Simulation summary

Q: What does HISS give for 2 H added to a regular Ge-Ge bond near the interface of GeO2 on the (001) face of Ge (model 2) (0.0 Å into the Ge from interface 1) (remark: one site in one model; a metastable level in HSE06; the passivant doesn't stay bonded at the defect; the defect moves or rebonds away from this site; the same calculation in HSE06 missed its lab check)?
A: The +2/+1 CTL with respect to the VBM of Ge is 0.25 eV.